Q: What does HSEsol give for tetragonal LaAu2Sn2 (I4/mmm)?
A: The calculated band gap is 0.0 eV.